{"formula": "Ba1 N2 V1", "sg": "#129", "xc": "hybrid DFT (HSE06)", "density of states within about 0.2 eV of the Fermi level [states/eV per atom]": 0.526}
{"formula": "Ta1 Zn3 Zr4", "sg": "#123", "xc": "DFT (r2SCAN)", "density of states within about 0.2 eV of the Fermi level [states/eV per atom]": 0.787}
{"formula": "ZrV2C2", "sg": "Immm", "xc": "r2SCAN+SOC", "density of states within about 0.2 eV of the Fermi level [states/eV per atom]": 0.365}
{"formula": "La1 Si2 Y1", "sg": "#38", "xc": "DFT (LDA)", "density of states within about 0.2 eV of the Fermi level [states/eV per atom]": 0.717, "mean Fermi velocity [10⁵ m/s]": 3.078}
{"formula": "Ni1 P1 Zn1", "sg": "#216", "xc": "DFT (LDA)", "density of states within about 0.2 eV of the Fermi level [states/eV per atom]": 0.520, "mean Fermi velocity [10⁵ m/s]": 5.785}
{"formula": "Ba3 Co1 O6", "sg": "#12", "case": "in the unit cell of Ba3IrO6", "xc": "DFT (r2SCAN)", "density of states within about 0.2 eV of the Fermi level [states/eV per atom]": 0.403, "spin polarisation near the Fermi level [%]": -99.54}
{"formula": "InSbO2", "sg": "P63/mmc", "xc": "DFT (r2SCAN)", "density of states within about 0.2 eV of the Fermi level [states/eV per atom]": 0.142}
{"formula": "Cu1 Pt3", "sg": "#139", "xc": "hybrid DFT (HSE06)", "density of states within about 0.2 eV of the Fermi level [states/eV per atom]": 0.918}
{"formula": "Ga3 Mg3 Pt2 Zn1", "sg": "#189", "xc": "HSEsol", "density of states within about 0.2 eV of the Fermi level [states/eV per atom]": 0.233}
{"formula": "Ga4AlN2As3", "sg": "R3m", "xc": "DFT (r2SCAN)", "density of states within about 0.2 eV of the Fermi level [states/eV per atom]": 0.092}
{"formula": "YAgCu", "sg": "I4mm", "xc": "r2SCAN-L", "density of states within about 0.2 eV of the Fermi level [states/eV per atom]": 0.419, "mean Fermi velocity [10⁵ m/s]": 5.591}
{"formula": "Mo2 O6 Ti1 V1", "sg": "#146", "case": "biaxially strained by +3.6% in the (0001) plane", "xc": "DFT (r2SCAN)", "remark": "doubtful: the cells may be in different spin or electronic states, so their differences needn't come from the stated change", "density of states within about 0.2 eV of the Fermi level [states/eV per atom]": 0.429, "largest spin moment on one atom [μB]": 1.506, "energy relative to the unstrained cell [meV/atom]": 54.91, "mean in-plane stress, positive in tension [GPa]": 3.637}
{"formula": "D019 Ni3Sn", "xc": "WC", "density of states within about 0.2 eV of the Fermi level [states/eV per atom]": 0.607}
{"formula": "S2 Se4 W3", "sg": "#156", "case": "in the unit cell of Pt3S2Se4", "xc": "rVV10", "density of states within about 0.2 eV of the Fermi level [states/eV per atom]": 0.674}
{"formula": "NbTaAl", "sg": "Imma", "xc": "vdW-DF-cx", "density of states within about 0.2 eV of the Fermi level [states/eV per atom]": 0.740}
{"formula": "Pt2 Se6 Sn1", "sg": "#164", "case": "biaxially strained by +0.5% in the (0001) plane", "xc": "rVV10", "density of states within about 0.2 eV of the Fermi level [states/eV per atom]": 0.191, "energy relative to the unstrained cell [meV/atom]": 0.508, "mean in-plane stress, positive in tension [GPa]": 0.652}